Computed values

anatase TiO2 co-doped with 1 Er and 1 Ta on Ti sites per 16 formula units, lowest-energy config. found, stress σ = 0, s.g. P1
functional: r2SCAN+rVV10
remark: not checked against measurements
average length of the bonds to titanium: 1.948 Å
effective co-ordination number of titanium: 5.8
average length of the bonds to tantalum: 1.964 Å
effective co-ordination number of tantalum: 6
average length of the bonds to erbium: 2.144 Å
effective co-ordination number of erbium: 5.9

the reaction 3 Al(C2H5)3(g) + 2 Ni(CO)4(g) → Ni2Al3(s) + 9 C2H4(g) + 8 CO(g) + 9/2 H2(g)
functional: RPBE//rev-vdW-DF2
remark: this method missed its lab check, putting depositions too far uphill
reaction energy without zero-point or thermal corrections: 9.27 eV
reaction free energy at 200 °C with each gas at 1 bar: -2.58 eV
reaction free energy at 300 °C with each gas at 1 bar: -4.71 eV
reaction free energy at 400 °C with each gas at 1 bar: -6.81 eV

sapphire (Al2O3), Mn interstitial migration, path: the lowest for long-range travel within one plane, charge +1
functional: r2SCAN
remark: a change of spin could lower the barrier; not checked against measurements
migration barrier: 2.73 eV

InGaZnO4 (amorphous, surface OH: 6.9 nm⁻²), band of the torsion of OH bonded to Si (one mode per cell) at the reacting site after the step O-Si(SiCl3)Cl2* + H2O → O-Si(SiCl3)Cl(OH)* + HCl (earlier: Si2Cl6 binds at O-H and loses Cl as HCl; SiCl3 = trichlorosilyl), lateral cell size 1.2 nm²
functional: PBEsol
remark: not checked against measurements; one small patch, and a learned potential made the glass; another conformer than in r2SCAN+rVV10; the product may have lower forms; rough, from few k-points
integrated IR absorption intensity per cell, summed over both in-plane polarisations: 140 km/mol